We ran HSE06 on the Mg_Al–V_Al pair in wurtzite AlN (charge -1, spin 3/2, about Cs symmetry, nucleus: Mg with 4 N at 2.00 to 2.03 Å, part of the defect, 2.02 Å from the atom with the most spin) (remark: the isotropic part lacks core polarization) and found that its ²⁵Mg A-tensor eigenvalue closest to zero is 0.67 MHz, its ²⁵Mg principal hyperfine coupling constant of intermediate magnitude is 1.09 MHz and its magnesium-25 hyperfine interaction along the principal axis of strongest coupling is 1.17 MHz.
When a ferroelectric Pca2_1 ZrO2(001) film sandwiched between Ti-terminated TiN(111) electrodes under short-circuit conditions (8 cation planes thick, rock-salt TiN strained to fit the film, abrupt single-domain model, polarization counted from cubic fluorite, with 1/2 O removed and 1/2 N added for each outermost cation at its top interface, polarized away from the top interface) is calculated with PBEsol with a finer k-mesh on r2SCAN+rVV10 geometries (remark: the same calculation in HSE06 missed its lab check; a band edge is near the Fermi level in r2SCAN+rVV10, so carriers may spill into the film; electrons in the film probably pin an interface's barrier), the electron Schottky barrier height with polarization pointing away from the interface is 0.82 eV, the EC − EF at the interface that the polarisation points towards is 0.23 eV, the p-type SBH (polarization away from the interface) is 3.04 eV and the Φp (P pointing toward the interface) is 3.63 eV.
When gaseous Sb(CF3)3 (name: tris(trifluoromethyl)antimony) is calculated with G0W0@ωB97X-D3(BJ)//ωB97X-D3(BJ), the ionisation energy of occupied level 1, counted from the highest, degenerate levels grouped is 11.0 eV.
When a Zn atom (bonded to 3 O; 3.94 Å from the defect) at an O vacancy (charge +2; the missing O was bonded to 3 In; nearest metals In at 2.1 Å, In at 2.2 Å, In at 2.4 Å, Ga at 3.2 Å and In at 3.3 Å) in amorphous-phase InGaZnO4 is calculated with r²SCAN (remark: such values missed their lab check; a learned potential made the glass), the QCC C_Q for Zn-67 is 52.8 MHz and the ηQ is 0.33.
When a free-standing 0.66 nm thick (001) film of Al3Hf (I4/mmm) (D0₂₂ phase, N = 3 layers, double-sided Al termination, 300 K, j ∥ [010]) is calculated with RPBE on rescaled r2SCAN geometries (remark: not checked against measurements), the ballistic conductance divided by width (Gb/W) is 4.67 G₀/nm, the Sharvin conductance per unit area is 0.538 ×10¹⁵ S/m², the ballistic conductance per area normalized to the bulk value is 1.06 and the conductivity ratio σ/σ_bulk assuming equal, constant relaxation times is 0.885.
We ran HSE06 on Nb on Zr's site next to interstitial F in monoclinic ZrO2 (P21/c) (charge -2, spin 1, about C1 symmetry, nucleus: Nb with 7 O at 2.07 to 2.35 Å, part of the defect and with the most spin) and found that its Voronoi atomic spin population ρ is 1.462 electrons, its local s-channel spin population (PAW-sphere projection) is 0.010 electrons, its net p-electron spin within the atom's projector augmented-wave sphere is 0.013 electrons and its d contribution to the site's PAW-sphere spin magnetisation is 1.396 electrons.
We ran transition-state theory with Eckart tunneling on PBE0-D3(BJ)//ωB97X-D3(BJ) on SiH2(CH2CH3)(N(CH3)2) + Zn(C2H5)2 → SiH(CH2CH3)2(N(CH3)2) + ZnH(C2H5) (gas phase, ligand exchange) (remark: not checked against measurements) and found that its log₁₀ of the rate coefficient in cm³ molecule⁻¹ s⁻¹ at 100 °C in the high-pressure limit is -27.4, its log₁₀ of the rate coefficient in cm³ molecule⁻¹ s⁻¹ at 200 °C in the high-pressure limit is -25.2, its log₁₀ of the rate coefficient in cm³ molecule⁻¹ s⁻¹ at 300 °C in the high-pressure limit is -23.7 and its log₁₀ of the rate coefficient in cm³ molecule⁻¹ s⁻¹ at 400 °C in the high-pressure limit is -22.6.
We ran HISS on oxygen vacancy with incorporated hydrogen near the interface between amorphous Al2O3 and the amorphous SiO2 beneath it (in the amorphous Al2O3, 5.2 Å away from interface 1) (remark: one site in one model; includes a wider rearrangement of the stack; a lower structure may be missing; the passivant doesn't stay bonded at the defect; its depth differs with its charge; not checked against measurements) and found that its binding energy of H relative to a free H atom (positive if bound), Fermi level at the VBM of amorphous Al2O3 is 6.67 eV and its detachment energy of hydrogen as a free atom when the Fermi level lies at midgap of amorphous Al2O3 is 3.42 eV.
When a free-standing (101) film of 6 cation layers cut from tetragonal (P42/nmc) HfO2 (indexed on a 3.6 × 3.6 × 5.2 Å cell, bare, doped with 2 Lu for Hf and 1 O vacancy per 45 Å² cell, dopants in the second cation layer) is calculated with LDA on r2SCAN+rVV10 geometries (remark: the same calculation in r2SCAN+rVV10 missed its lab check; the doped film is only metastable; includes the doped film's leaving its phase with the dopants in the middle), the ΔE_seg(Lu) relative to the middle of the film, < 0 if favorable is -0.147 eV per Lu.
When bulk InSb (F-43m) in which 6.25% of the indium sites are occupied by silicon (impurity density 9.0×10²⁰ cm⁻³) (periodic dopant array, charge state q = 0, cell fixed to the undoped r2SCAN+rVV10 lattice, no SOC) is calculated with TASK on r2SCAN geometries (remark: not checked against measurements; the sampled k-points may miss some valleys), the εF − εc for the undoped host with a jellium background at matched electron concentration is 1.116 eV.
When the Al_Hf–W_Hf pair in ordered Hf0.5Zr0.5O2 (Pc) (polar orthorhombic phase, Hf and Zr in alternate (001) planes, charge -1, spin 1, about C1 symmetry, nucleus: Zr with 7 O at 2.09 to 2.29 Å, 3.38 Å from the atom with the most spin) is calculated with r2SCAN on HSE06 geometries (remark: hardly checked against measurements for such a metal; the isotropic part lacks core polarization; in a test radical the isotropic part was over 25% off the all-electron value), the anisotropic component (A∥ − A_iso)/2 of the ⁹¹Zr hyperfine tensor is -0.51 MHz.
When the reaction H2* → 2 H* on Si-terminated MnP-type RhSi(011) (axes b < a < c) precovered with 8.8 Cl per nm² (lateral cell area: 1.58 nm²) is calculated with harmonic transition-state theory on optB88-vdW//rev-vdW-DF2 (remark: the same calculation in rev-vdW-DF2 missed its lab check on clean surfaces' barriers), the log10 k_fwd (s⁻¹) at 200 °C is 12.0, the log10 k_fwd (s⁻¹) at 300 °C is 12.2, the log10 k_fwd (s⁻¹) at 400 °C is 12.3, the base-10 logarithm of the per-site reverse rate constant in s⁻¹ at 300 °C and unit coverages is 7.6 and the decadic logarithm of the reactive sticking coefficient at 300 °C in the absence of blocking by the layer is -2.4.